According to rev-vdW-DF2, monoclinic Hf3PtS4Te4 (space group P2/m) has a N(E) within ~0.4 eV of EF of 0.292 states/eV per atom.

At the r2SCAN level, Sr2PtPd3Si4 (space group C222) shows a N(E) within ~0.4 eV of EF of 0.448 states/eV per atom.

At the PBEsol level, δ-tungsten carbide shows a N(E) within ~0.4 eV of EF of 0.162 states/eV per atom.

At the HSE06 level, an In_{Sn} center in tetragonal U2Ir2Sn (space group P4/mbm) (16.7% In doping) shows a N(E) within ~0.4 eV of EF of 0.548 states/eV per atom, a spin polarization near EF of 22.57 %, a net magnetic moment of the simulation cell (spin only) of 25.77 μ_B and a largest local spin magnetic moment μ_spin of 1.906 μ_B.

At the LAK level, a neutral Ta_{Ti} center in tetragonal Ti2TaSn (space group P4/mmm) (32-atom simulation cell) shows a N(E) within ~0.4 eV of EF of 0.694 states/eV per atom.

According to PBEsol, monoclinic Pd7AuIn4 (space group Cm) (middle pair) has a N(E) within ~0.4 eV of EF of 0.345 states/eV per atom.

At the HISS level, Te substituting for P (9-fold site) in Pd2P (space group Cmc21) (8.33% Te) shows a N(E) within ~0.4 eV of EF of 0.234 states/eV per atom.

At the SOGGA level, Cd substituting for Al in V2AlC MAX phase (space group P63/mmc) (1 in 8) shows a N(E) within ~0.4 eV of EF of 0.552 states/eV per atom.

At the PBEsol level, an In_{Ga} center (next to 1 N) in trigonal Ga7AlN5As3 (space group P3m1) (1 out of 14) shows a N(E) within ~0.4 eV of EF of 0.105 states/eV per atom.

According to PBEsol, a Li_{Cu} center in tetragonal NiCu2Al3 (space group P4/mmm) (1 out of 8) has a N(E) within ~0.4 eV of EF of 0.233 states/eV per atom.

According to PBEsol, a neutral V_{Sn} center (site 2 of 4) in orthorhombic Y3Sn7 (space group Cmmm) (30-atom simulation cell) has a N(E) within ~0.4 eV of EF of 0.459 states/eV per atom.

At the OFR2 level, a neutral Y-on-Ir antisite in MgYIr4 (space group F-43m) (24-atom cell) shows a N(E) within ~0.4 eV of EF of 0.719 states/eV per atom.

At the SCAN level, a Sb_{Sn} center in tetragonal MgCo2Sn (space group P4/mmm) (1 out of 8) shows a N(E) within ~0.4 eV of EF of 0.551 states/eV per atom.

At the r2SCAN level, a Ba_{Sr} center in rhombohedral SrIrRh2Ga4 (space group R-3m) (1 out of 4) shows a N(E) within ~0.4 eV of EF of 0.381 states/eV per atom.

According to PBEsol, a neutral O_{i} center in tetragonal Ir4Rh5 (space group I4/mmm) (27-atom simulation cell) has a N(E) within ~0.4 eV of EF of 1.216 states/eV per atom.

According to r2SCAN, tetragonal Cr12FeRu2 (space group I4/m) (remark: doubtful) has a N(E) within ~0.4 eV of EF of 0.905 states/eV per atom, a spin polarization near EF of -1.41 %, a largest local spin magnetic moment μ_spin of 2.589 μ_B and an enthalpy of mixing ΔH_mix from the I4/m end members Cr4Ru and Cr4Fe of -8.886 meV per atom.